First-principles data

When MgCs₂O₂ (Ibam) is calculated with r²SCAN, the bulk modulus B is 28 GPa.